r2SCAN+rVV10 run on amorphous Al2O3 with 7.2 F per nm², ligand transfer F* + CCl4 → Cl* + CFCl3, which hands Cl to a top Al atom (originally bonded to 2 O and 2 F), 1.11 nm² cell (remark: one patch of a glass that a learned potential made; the surface is metastable, as it has a lower form) finished: new chlorine–aluminum bond length in the product = 2.08 angstrom